Calculated properties

According to LDA on r2SCAN+rVV10 geometries, a free-standing (011) film of 8 cation layers cut from monoclinic (P21/c) ZrO2 (in-plane lattice relaxed, with areas as cut, bare) (remark: not checked against measurements) has a surface energy (mean of both faces) of 1.67 J/m2, an energy relative to the bulk monoclinic (P21/c) phase of 492.7 meV per cation and a magnitude of the difference between its faces' vacuum levels of 0.00 eV.